| Crystal | Symmetry | System | Functional | Remark | Surface energy [J/m²] |
|---|---|---|---|---|---|
| trigonal Zn₂RuZr₃ | No. 164 | (101̄0) surface, t_film = 15.9 Å | MACE-MPA-0 (machine-learned potential) | - | 1.64 |
| tetragonal NbLaPO | No. 129 | (1 0 0) surface, t_film = 8.0 Å | GGA-PBEsol | - | 1.54 |
| BaH4O2Br2 | C2/c | (001) surface, 3.8 Å film | r2SCAN-L | doubtful: it includes the strain energy of another functional's geometry | 0.25 |
| tetragonal In₂La₄O | No. 139 | (1 0 0) surface, t_film = 9.8 Å | GGA-PBEsol | - | 0.87 |